Calculations on a (001)-oriented surface of HfCr2InK2Se8 (space group C2/m, no. 12) (slab: large) with r2SCAN yield an adsorption energy of H by r2SCAN of 0.04 eV, an adsorption energy of OH by r2SCAN of 0.72 eV and an adsorption energy of H less that of OH by r2SCAN of -0.68 eV.

With r2SCAN+rVV10, we obtain for Na3HI2 (space group C2/c) a shear modulus of 9 GPa and a Young's modulus of 23 GPa.